First-principles data

According to HSE06 at r²SCAN's lattice, N at an interstitial site (N_i) in diamond cubic elemental silicon (charge -1, C2 symmetry, local vibrational mode: the 2nd highest of 2) has a harmonic vibrational frequency (64-site supercell, single k-point) of 689 cm⁻¹. According to r²SCAN+rVV10, the band of the O-C stretch of CH3 bonded to O (mixed with the antisymmetric Si-O stretch of O bonded to two Si; the lower in wavenumber of 2 such; one mode per cell) at the reacting site after the step O-H* + SiPh(OMe)3 → O-SiPh(OMe)2* + MeOH on amorphous SiO2 with 4.1 OH per nm² (1.5 nm² cell) (remark: such values missed their lab check in r2SCAN+rVV10; one small patch, and a learned potential made the glass; the product may have lower forms) has a harmonic vibrational wavenumber ν̃ of 1065 cm⁻¹.